Simulation summary

According to PET-OMat-S (machine-learned potential), a neutral chlorine vacancy (VCl) (site 1 of 2) in orthorhombic barium zinc chloride BaZnCl4 (Pbcn) (24-atom simulation cell, with respect to the elemental phases) has an energy of formation of 3.71 eV.
At the SG4 level, a neutral molybdenum vacancy (VMo) in tetragonal Nb3Mo2 intermetallic (I4/mmm) (25-atom host supercell, Mo-rich regime) shows an energy of formation of 3.20 eV.
According to PET-OMat-S (machine-learned potential), a neutral C vacancy in YMn2Ga2C (P4/mmm) (24-atom cell, from the pure elements) has an energy of formation of 0.86 eV.
According to BEEF-vdW, a neutral H interstitial in NbPt7 (C2/m) (32-atom cell, Pt-rich) (remark: doubtful: it includes the strain energy of another functional's geometry) has an energy of formation of 0.92 eV.